1. CrO3 (Ama2), +2% uniaxial strain along [100]: DFT (LDA) (remark: doubtful) electron effective mass 4.83 electron masses
2. monoclinic C₃O₈Sn (C2): DFT-r2SCAN electron effective mass 0.71 electron masses
3. rhombohedral Mg₄O₇Zn₃ (R3m): DFT-PBE electron effective mass 0.31 electron masses
4. rhombohedral InNaO₂ (R-3m), +2.4% biaxial strain in the (0001) plane, other dimensions held: DFT-PBEsol electron effective mass 0.26 electron masses
5. cubic Al₄PSb₃ (P-43m), +2% uniaxial strain along [111]: WC electron effective mass 0.20 electron masses
6. w-BN (P63mc), -1.6% biaxial strain in the (11-20) plane: vdW-DF-cx electron effective mass 0.41 electron masses
7. CSi5N8 (I-4), -0.5% uniaxial strain along [001]: DFT (LDA) electron effective mass 0.55 electron masses
8. orthorhombic Ba₂O₆ScTa (Pmm2): DFT-r2SCAN (remark: doubtful) electron effective mass 0.60 electron masses
9. Pb2HgI6 (P3m1): GLLB-SC electron effective mass 0.85 electron masses
10. tetragonal Ba₂LiO₄Sc (P4/mmm): DFT-PBEsol electron effective mass 0.51 electron masses
11. rhombohedral Al₂LuO₆Y (R32): SCAN electron effective mass 1.13 electron masses
12. tetragonal HfO₈Zr₃ (I-42m), at 3 GPa: DFT-PBEsol electron effective mass 0.77 electron masses
13. YCrO3 (Pnma), -2% biaxial strain in the (100) plane: DFT-r2SCAN (remark: not the ground state; doubtful) electron effective mass 1.63 electron masses
14. α-N₄Si₃ (P31c), +0.5% biaxial strain in the (11-20) plane: DFT-r2SCAN electron effective mass 0.69 electron masses; vs observed: N4Si3 (amorphous): electron mass = 0.5 m_e (film, approximate value)
15. monoclinic N₄NbTa₃ (C2), +1.12% shear strain between [010] and [100]: rev-vdW-DF2 (remark: doubtful) electron effective mass 0.54 electron masses
16. hexagonal MoSSe (P6₃mc), +1.6% uniaxial strain along [1-100], other dimensions held: GFN1-xTB (tight binding) (remark: doubtful: it relaxed to a cell whose proportions differ from the given one's by over 8%) electron effective mass 0.86 electron masses